DFT results

## SiBr(a) → Br(a) + Si(a) dissociation step on the Mo(110) facet
rev-vdW-DF2 results
remark: not checked against measurements
ΔE_r (each adsorbed species calculated separately): -1.03 eV

## gaseous tris(diethylamido)aluminium (Al(NEt2)3), C atom (bonded to 2 H, N and C; one of 6 alike), isolated molecule
r2SCAN ΔSCF on r2SCAN+rVV10 geometries results
remark: its lab check passed, but lacked some of these elements
binding energy E_b of the carbon 1s level with respect to the vacuum level on a scale anchored to one measured peak: 290.84 eV
shift in C 1s core ionisation energy relative to carbon attached to 4 H in CH4 gas: 0.00 eV
C 1s initial-state shift vs. C bound to 4 H in CH4(g): 1.09 eV
C 1s final-state shift (screening part only) vs. C bonded to 4 H in CH4(g): -1.09 eV